{"compound": "wet-etch step in which aqueous NH₂O⁻ cleaves the SiC or SiCO model cluster Si(OH)₂F-CH₂SiH₃ at the Si-C bond", "system": "3 further explicit waters, etchant at 1 mol/L, associative path", "method": "r2SCAN-D4/SMD//B3LYP-D4", "remark": "this method missed its lab check; the change with temperature is unreliable; B3LYP-D4 and ωB97M-V disagree, so the saddle may be misplaced", "log10 of the Eyring rate constant per bond (s⁻¹) at 80 °C and 1 M etchant": -7.1}
{"compound": "bare Ir(111)", "system": "ordered monolayer of the carboxylic acid C12H22O2 (R-COOH → RCOO* + ½ H2, R = undec-10-enyl), 4.49 molecules per nm², 2 per cell", "method": "r2SCAN+rVV10 on rev-vdW-DF2 geometries", "remark": "this kind of calculation missed its lab check; such changes were mostly too negative", "work function change upon coating [eV]": -1.82}
{"compound": "TaTiN₂", "space_group": "I4₁/amd", "system": "Hᵢ, under 1 bar of H2, if no compound forms", "method": "r²SCAN", "remark": "not checked against measurements; the real crystal is probably full of vacancies, unlike this ideal one", "log₁₀ solubility of H (H/host atomic ratio) at 100 °C": -30.9, "log₁₀ solubility of H (H/host atomic ratio) at 400 °C": -18.8, "log₁₀ solubility of H (H/host atomic ratio) at 800 °C": -13.2}
{"compound": "4H-silicon carbide", "system": "F(C), 4H polytype, hexagonal (h) C site, charge -1, F relaxed off the site", "method": "HSE06 (partly with r2SCAN force constants) + T-matrix", "remark": "not checked against measurements; the defect's scattering is probably a little low; a charged defect's resonance can depend on the cell's size; from a small supercell, whose images affect the defect strongly", "lowest frequency of resonant phonon scattering, identified from phase shifts, sharp or broad [THz]": 4.7}
{"compound": "Ge(001)-(2×1), bare except at the reaction site", "system": "reaction SnH2* → SnH* + H* (decomposition of an adsorbed fragment; the group's H moves to a surface Ge atom that is bonded to its site) bridging neighbouring atoms of two dimers in one row (Ge and Ge), 2.56 nm² cell", "method": "r2SCAN+rVV10", "remark": "the surface rearranged as it relaxed", "TS distance between the H and Ge atoms that become bonded [angstrom]": 2.04, "TS bond length of the Sn–H bond that is cleaved [angstrom]": 1.87, "lower bound on the imaginary frequency of the transition state [1/cm]": 87}
{"compound": "P at the Co site of the Σ3 (112) symmetric tilt grain boundary about [11̄0] in fluorite CoSi₂", "system": "0.96 solute atoms per nm²", "method": "RPBE", "remark": "not checked against measurements", "segregation energy at the most favourable site relative to the corresponding bulk CoSi₂ site, negative if bound [eV]": -0.51}
{"compound": "silicon", "system": "(Al(Si)–Al(Si)) defect complex, net spin 1 μB at charge -1 and 0 μB at charge -2", "method": "r²SCAN", "remark": "the pair isn't bound at some charges; one charge would lose its carrier to a band; such energies were too low in their lab check", "optical ionization energy (vertical) for electron detrapping from charge -2 [eV]": 0.10, "vertical PL energy, valence band hole captured by the defect at q = -2 [eV]": 0.67}
{"compound": "clean C54-TiSi₂(001) slab", "system": "C atom (in C9H24N3Ti; bonded to 3 H and N; C-N 1.47 Å; one of 2 alike) of reacted Ti(NEtMe)4 (split into C9H24N3Ti (on Si and Ti) and C3H8N (on Ti)), coverage 0.64 per nm²", "method": "r2SCAN on r2SCAN+rVV10 geometries", "remark": "the thin slab distorts; the surface is metastable, as it has a lower form; other products may be lower", "atoms-in-molecules (AIM) charge on C in the ground state [e]": 0.31, "Bader charge on core-ionised C, counting the hole's positive charge [e]": -0.81, "ΔN_Bader of the adsorbate (core-hole state minus ground state, overestimates charge transfer)": 0.51, "spread of initial-state C 1s binding-energy shifts over like sites (maximum minus minimum) [eV]": 0.14}
{"compound": "the reaction Rh(acac)2* + O* → Rh(acac)* + CH3C(O)2CHC(CH3)O* on Rh(100)", "system": "acac: acetylacetonate", "method": "harmonic transition-state theory on rev-vdW-DF2", "remark": "this method missed its lab check on barriers; the barrier may be too low, as DFT didn't follow the whole path; DFT didn't follow the whole path", "200 °C forward rate constant per site at unit coverages, log10(k/s⁻¹)": -5.5, "300 °C forward rate constant per site at unit coverages, log10(k/s⁻¹)": -2.0, "400 °C forward rate constant per site at unit coverages, log10(k/s⁻¹)": 0.5, "300 °C reverse rate constant per site at unit coverages, log10(k/s⁻¹)": 2.0}
{"compound": "gaseous ZrCl2(OEt)", "system": "name: dichloro(ethoxo)zirconium", "method": "binary-encounter-Bethe (BEB) theory on G0W0 levels//ωB97X-D3(BJ)", "remark": "not checked against measurements", "total electron impact ionisation cross-section at 50 eV [Å²]": 18.1, "total electron impact ionisation cross-section at 70 eV [Å²]": 19.1, "total electron impact ionisation cross-section at 100 eV [Å²]": 18.5, "total electron impact ionisation cross-section at 200 eV [Å²]": 14.5, "total electron impact ionisation cross-section at 500 eV [Å²]": 8.49, "total electron impact ionisation cross-section at 1000 eV [Å²]": 5.13}
{"compound": "hexagonal lanthana", "system": "Al(La), charge -1, Cs but nearly C3v symmetry, local vibrational mode: the 2nd highest of 4", "method": "RPBE at r2SCAN's lattice", "remark": "its lab check passed, but had no case like this", "ω_harm [1/cm]": 663}
{"compound": "Ta", "space_group": "Im-3m", "system": "in tension along [111], other stresses relaxed", "method": "r²SCAN", "remark": "the structure may change to another form before the highest stress; past the first instability in r2SCAN", "volumetric strain at a tensile strain of 20% [%]": 6.7}
{"compound": "elementary step CHOH* → COH* + H* on the Si-terminated ZrSi₂(021) surface, axes c < a < b", "method": "r2SCAN+rVV10//rev-vdW-DF2", "remark": "the same calculation in rev-vdW-DF2 missed its lab check", "activation energy (Ea) relative to the adsorbed reactant state [eV]": 1.09}
{"compound": "zinc oxide", "system": "(Si(Zn)–Ag(Zn)) defect complex, charge +1, C1 symmetry, local vibrational mode: the 2nd highest of 5", "method": "r²SCAN", "remark": "its lab check passed, but had no case like this", "harmonic vibrational frequency shift on substituting ³⁰Si for the defect's ²⁸Si [1/cm]": -11.9}
{"compound": "an interstitial N2 molecule in amorphous Ga2O3", "system": "mean over sites beside voids", "method": "HSE06 (relaxed in HSE06)", "remark": "a learned potential made the glass; not checked against measurements; a lower hop is often missed; one hop doesn't show how mobile it is", "E_mig of the lowest-barrier single jump of N₂ at q = 0 [eV]": 2.92}
{"compound": "YAG (Y3Al5O12)", "space_group": "Ia-3d", "system": "interstitial Cr", "method": "DD-RSH-CAM", "remark": "a lower state may be missing; less sure for a partly filled d or f shell; the host's gap may be too wide; this method missed its lab check", "(4+/3+) defect level above the top of the valence band [eV]": 1.21, "(4+/3+) defect level below the bottom of the conduction band [eV]": 6.87, "(3+/2+) defect level above the top of the valence band [eV]": 4.16, "(3+/2+) defect level below the bottom of the conduction band [eV]": 3.92, "(2+/+) defect level above the top of the valence band [eV]": 6.09, "(2+/+) defect level below the bottom of the conduction band [eV]": 1.99}
{"compound": "amorphous 4:1:1 indium-gallium-zinc oxide", "system": "O atom (bonded to 3 In; 3.07 Å from the defect) at an O vacancy holding one H (charge -1; as H on metal; the missing O was bonded to 4 In; nearest metals In at 1.9 Å, In at 1.9 Å, In at 2.2 Å, In at 2.7 Å and In at 3.9 Å)", "method": "HSE06 on r2SCAN geometries", "remark": "such values missed their lab check; a learned potential made the glass; it may ionize in a larger cell; metals trap two of the electrons, and in HSE06 such forms are almost never as stable as charge +1", "C_Q(¹⁷O) [MHz]": 5.58}
{"compound": "amorphous gallium zinc oxide with an atomic Ga:Zn ratio of 2:1", "system": "O atom (bonded to 2 Ga and 1 Zn; to 2 Ga and 2 Zn without the defect; 2.87 Å from the defect) at an O vacancy (charge +2; the missing O was bonded to 3 Ga; nearest metals Ga at 2.7 Å, Ga at 2.7 Å, Ga at 3.3 Å, Zn at 3.3 Å and Ga at 3.3 Å)", "method": "LAK on r2SCAN geometries", "remark": "such values missed their lab check; a learned potential made the glass", "C_Q(¹⁷O) [MHz]": 3.75}
{"compound": "the aqueous cleavage of the Si-N bond of Si(SiH3)2(NH2)-NHSiH3 (a cluster model of silicon-rich nitride) by HF", "system": "3 further explicit waters, etchant at 1 mol/L, associative path", "method": "PBE0-D3(BJ)/SMD//B3LYP-D4", "remark": "this method missed its lab check; no saddle was found, so a constrained structure stands in for it; in ωB97M-V/SMD it lies below a neighboring minimum, so is no barrier from that side", "Gibbs free energy of TS3 (Si-N bond cleavage) relative to the separated reactants at 25 °C [kJ mol⁻¹]": 0.7}
{"compound": "gas-phase protolysis SiH3N(CH3)2 + CH3C(O)OH → SiH2(N(CH3)2)(OC(CH3)(O)) + H2", "method": "r2SCAN-D4//ωB97X-D3(BJ)", "ΔHr(T = 298 K) [kJ mol⁻¹]": -103.2}
{"compound": "wurtzite GaN co-doped with Ca (8.33% of cation sites) and Zr (8.33% of cation sites)", "system": "(0001) film at 0% biaxial strain, one quasi-random Ga40Ca4Zr4N48 cell, uniform polarization reversal through the layered hexagonal structure", "method": "LDA", "remark": "not checked against measurements", "activation barrier for ferroelectric switching [meV per formula unit]": 427.2, "ΔE(reversed − initial), same dopant site occupancy [meV per formula unit]": 13.0, "c-axis spontaneous polarization, half the polarization change on switching [μC cm⁻²]": 125.2}
{"compound": "6-layer stack of WS₂ in AbA BcB CaC AbA CaC BcB stacking", "system": "sites lettered from the bottom, anions in capitals", "method": "LDA", "remark": "not checked against measurements", "energy of the valence band top measured from the vacuum level above [eV]": -5.161, "CBM energy referenced to the top-surface vacuum level [eV]": -4.271}
{"compound": "CH₃CHO adsorbed on the Al/Cu-terminated (001) surface of η2-CuAl, indexed with b < c < a", "method": "RPBE//rev-vdW-DF2", "remark": "the same calculation in rev-vdW-DF2 missed its lab check on binding energies", "harmonic Gibbs free energy of adsorption at 10 Pa and 200 °C [eV]": 0.12, "harmonic Gibbs free energy of adsorption at 10 Pa and 300 °C [eV]": 0.39, "harmonic Gibbs free energy of adsorption at 10 Pa and 400 °C [eV]": 0.66}
{"compound": "monoclinic HfO2", "space_group": "P21/c", "system": "Al on Hf's site next to W on Hf's site, charge -2, spin 3/2, about C1 symmetry, nucleus: Hf with 7 O at 1.99 to 2.29 Å, 3.83 Å from the atom with the most spin", "method": "r2SCAN on HSE06 geometries", "remark": "hardly checked against measurements for such a metal; the isotropic part lacks core polarization", "isotropic component of the ¹⁷⁷Hf hyperfine tensor [MHz]": 5.19, "¹⁷⁷Hf dipolar HFC A_dip (A∥ = A_iso + 2A_dip) [MHz]": -0.37}